Computed values

1. Y2NiSnSe6 [C2]: r2SCAN+rVV10 largest site-resolved magnetic moment 1.07 Bohr magnetons, μ<sub>0M</sub> 0.01 T, absolute value of the spin polarization at E<sub>F</sub> 2 %
2. AlMgSr<sub>2</sub>N<sub>3</sub> [P1]: r2SCAN net spin moment 0.00 Bohr magnetons per atom
3. Ta<sub>2</sub>Te<sub>5</sub> [P2<sub>1</sub>/m]: r2SCAN+rVV10 density 8.56 g/cm3, formation energy ΔE<sub>cp</sub> relative to the most competing phases 18 meV/atom, cohesive energy of the solid 4.53 eV atom⁻¹, D(E<sub>F</sub>) 0.16 per eV per atom
4. Al<sub>4</sub>PtGe<sub>5</sub> [Cmmm]: r2SCAN volume per atom 20.9 Å³ per atom